First-principles data

| Formula | Symmetry | Case | Functional | Remark | Result |
|---|---|---|---|---|---|
| edgarite (Nb₃FeS₆) | P6₃22 | iron-site chromium, 1 in 4 | PBEsol | - | energy of substitution -0.42 eV |
| tetragonal Pb₅S₃Se₂ | I4/mmm | - | MACE-MPA-0 (machine-learned potential) | - | lowest zone-center optical phonon frequency (negative if imaginary) -38.91 cm^-1 |
| trigonal Cd₅ZnS₄Se₂ | P3m1 | neutral zinc on the selenium site (site 1 of 2), 36-atom cell, from the pure elements | PBEsol | - | defect formation enthalpy ΔHf 3.25 eV |
| tetragonal LiLuS₂ | I4₁/amd | - | MACE-MPA-0 (machine-learned potential) | - | Hill-averaged shear modulus GH 38.41 GPa; VRH Young's modulus 93.47 GPa; elastic stiffness constant C11 152.6 GPa; elastic stiffness constant C12 27.42 GPa; elastic stiffness constant C13 23.31 GPa; elastic stiffness constant C33 72.51 GPa |
| rhombohedral HgZn₄S₄Se | R3m | mercury-site gallium, 1 in 4 | r2SCAN | doubtful: the moment doesn't fit the electron count, so bands are partly filled on this k-mesh | calculated width of the largest electronic gap close to EF 1.311 eV; calculated energy gap between occupied and unoccupied states 0.000 eV |
| monoclinic Rb₂HOBr | P2₁/m | (100) surface plane, 13.1 Å film | PBEsol | - | surface formation energy 0.17 J/m^2 |
| RbLiGeF6 | P312 | (11-20) surface, 10.4 Å film | OFR2 | - | calculated minimum vertical band gap 3.473 eV |
| Pt5S4Se3Te3 | P1 | Cl substituting for S (site 4 of 4), 1 in 8 | rev-vdW-DF2 | doubtful: it includes the strain energy of another functional's geometry | energy of substitution 0.09 eV |
| tetragonal NdPdSb₂ | P4/nmm | - | PBEsol+U | - | DOS within ~0.4 eV of EF 1.085 states/eV per atom; spin polarization near the Fermi level 48.43 %; largest single-site spin moment (m_max) 3.278 μ_B |
| trigonal Sn₂PtS₂Se₄ | P3m1 | neutral selenium-site vacancy (site 4 of 4), 36-atom cell, from the pure elements | r2SCAN | doubtful: it includes the strain energy of another functional's geometry | defect formation enthalpy ΔHf 1.42 eV |
| orthorhombic AgCu₆ | Immm | (010) surface plane, 8.7 Å film | PBEsol | - | surface formation energy 1.67 J/m^2 |
| orthorhombic TiAu₂Zn₂ | Cmcm | neutral zinc-site vacancy (14-fold site), 30-atom cell | LDA | - | DOS within ~0.4 eV of EF 0.522 states/eV per atom |
| Sc4FeGa | - | (010) film, about 12 Å thick (on the ordered crystal's own axes), with Hf for the outermost Sc | HSE06 | - | DOS within ~0.2 eV of EF 0.648 states/eV per atom |
| monoclinic TiNiCu₂ | P2₁/m | (010) surface plane, 5.6 Å film | r2SCAN | - | surface formation energy 2.02 J/m^2 |
| tetragonal Mg₃IrAu₂ | P4/mmm | (110) surface plane, 13.4 Å film | PBEsol | - | surface formation energy 1.33 J/m^2 |
| monoclinic Hf₂PSe₂ | C2/m | - | rev-vdW-DF2 | - | atomic volume 21.7 Å³/atom |
| monoclinic BaCaCu₈P₄ | C2/m | - | PET-OMat-S (machine-learned potential) | - | K0 67 GPa |
| Hf₂TiS₅Se | - | freestanding sheet | r2SCAN | - | electron affinity χ 5.52 eV |
| trigonal Sn₄S₃SeTe₄ | P3m1 | tin-site bismuth (site 1 of 4), 1 in 12 | HSE06+D3(BJ) | - | DOS within ~0.4 eV of EF 0.193 states/eV per atom |
| tetragonal PdNi₂Al₃ | P4/mmm | (110) surface plane, 4.1 Å film | HSE03 | doubtful: it includes the strain energy of another functional's geometry | surface formation energy 1.61 J/m^2 |
| SrCa₂Al | - | slab cut parallel to the (110) plane, about 8 Å thick (on the ordered crystal's own axes) | r2SCAN | - | DOS within ~0.2 eV of EF 0.830 states/eV per atom |
| monoclinic Co₂PdNi₆ | C2/m | - | PBEsol | - | K0 226 GPa |
| hexagonal MgSc₄C₂S | P6̄m2 | (112̄0) surface plane, 5.0 Å film | r2SCAN | - | surface formation energy 1.65 J/m^2 |
| Ti2In2N | R-3m | (11-20) surface, 7.8 Å film | SevenNet-0 (machine-learned potential) | - | surface formation energy 1.06 J/m^2 |
| trigonal CoNiCuAl₂ | P3m1 | (112̄0) surface plane, 3.9 Å film | EAM (force field) | - | surface formation energy 1.23 J/m^2 |
| monoclinic ZnBi₂O₄ | C2/m | (010) surface plane, 5.1 Å film | r2SCAN | - | ionization potential 5.13 eV |
| orthorhombic Sc₂PdCuAl₄ | Amm2 | scandium-site titanium (next to 10 Al and 3 Cu), 1 in 8 | LDA | doubtful: it includes the strain energy of another functional's geometry | energy of substitution 0.87 eV |
| cubic RuCoGaGe | F4̄3m | (110) surface plane, 4.2 Å film | PBEsol+SOC | doubtful | magnetic moment per atom 0.26 μ_B/atom |
| rhombohedral YSc₃Ni₄ | R3̄m | neutral yttrium-site vacancy, 32-atom cell | HSE06 | - | DOS within ~0.4 eV of EF 0.519 states/eV per atom |
| monoclinic CrPd₃Au | C2/c | (001) surface plane, 4.5 Å film | r2SCAN | not the ground state | magnetic moment per atom 0.78 μ_B/atom |
| monoclinic CdGePAs | Cc | phosphorus-site sulfur, 1 in 8 | LDA | doubtful: it includes the strain energy of another functional's geometry | energy of substitution -0.01 eV |
| monoclinic SrCa₂Zn₉ | C2/m | zinc-site magnesium (site 3 of 3), 1 in 27 | HSE06 | - | DOS within ~0.4 eV of EF 0.372 states/eV per atom |